Calculated properties

| formula | case | method | remark | transition-state energy (relative to the separated reactants) [eV] | shift of the transition-state energy by the inhibitor (inhibited less uninhibited surface, each at its best site) [eV] |
|---|---|---|---|---|---|
| W (110), bare | reaction Hf(NMe2)4 → Hf(NMe2)3* + NMe2* (Hf(NMe2)4 = tetrakis(dimethylamido)hafnium) at a full inhibitor layer of (dimethylamino)dimethyl(octyl)silane (bound by SiMe2(nOct)(NMe2) → SiC11H26N* + CH3*; 1.3 per nm²), 1.48 nm² surface unit cell | optB88-vdW//r²SCAN+rVV10 | not checked against measurements; an unconfirmed saddle; the inhibitors move aside, over an unknown barrier | 1.01 | 3.98 |